Calculated properties

Within r2SCAN meta-GGA, trigonal Sc6Pb2N3S2 [P-3m1] is found to have an energy of formation of -1.65 eV/atom.
hexagonal SnLiN [P63mc] was studied in the RPA on parting layers (on PBEsol's orbitals, with r²SCAN+rVV10's spacing and relaxation), where its exfoliation energy by the RPA equals 60.5 meV/Å².
ZnSe [P3] was studied in r²SCAN+rVV10, where its energy of formation equals -0.80 eV/atom. When ZnSe (zincblende, F-43m) is measured, the formation enthalpy is -163.2 kJ/mol (300 K).
Hg7Zn8MnSe8S8 [R3m] was studied in r²SCAN+rVV10, where its bulk modulus equals 65 GPa.
orthorhombic Nb2Ti2N5 [Cmcm] was studied in DFT (PBEsol), where its shear modulus equals 180 GPa and its Young's modulus equals 445 GPa.
orthorhombic Ti2Hf4CsSi10Te2 [Pmm2] was studied in r²SCAN+rVV10 (remark: with spin-orbit coupling), where its energy above competing phases equals 41 meV/atom.
Within r²SCAN+rVV10, tetragonal Hg2Be3Si5As10 [I-4] is found to have a bulk modulus of 79 GPa.
tetragonal MgSr2Si2 [P4/mbm] was studied in r2SCAN meta-GGA, where its shear modulus equals 30 GPa and its Young's modulus equals 72 GPa.
ThAl4C4 [P-3m1] was studied in r2SCAN meta-GGA, where its volume equals 13.2 Å³/atom.
orthorhombic AgHf [Cmcm] was studied in r2SCAN meta-GGA, where its shear modulus equals 27.3 GPa and its Young's modulus equals 76.1 GPa.
Within r2SCAN meta-GGA, monoclinic AlGaO3 is found to have a hole self-trapping energy of 0.63 eV and a depth of the self-trapped hole's level of 1.89 eV.
Within r2SCAN meta-GGA, tetragonal AlNaGe [P4/nmm] is found to have an energy of formation of -0.26 eV/atom.